First-principles data

| compound | system | theory | remark | BE(Mg 2p3/2) relative to E_vac of the surface prior to adsorption (single-line experimental calibration) [eV] |
|---|---|---|---|---|
| clean MgO(100) | surface Mg atom (bonded to 4 O, and to O of the adsorbate; level with the adsorbate-free surface's top heavy atom; one of 3 alike) beside intact adsorbed Mo(CO)6, 0.71 nm⁻² coverage | HSE06 ΔSCF on r2SCAN+rVV10 geometries | its lab check passed, but had no case like this; its calibration, in a metal, may not carry over; a bond of the surface opens | 54.14 |